Computed values

r²SCAN+rVV10 run on clean Mo(110), surface Mo atom (bonded to 10 Mo, and to Ru of the adsorbate; 0.1 Å above the adsorbate-free surface's top heavy atom; one of 4 alike) beside the adsorbed product of the step RuCp2 → Ru(C5H5)* + C5H5*, surface coverage 0.89 nm⁻² (remark: the product may have lower forms) finished: minimum Mo–Mo bond length = 2.71 Å, longest Mo–Mo bond = 3.23 Å, d(Mo–Ru_ads) = 2.42 Å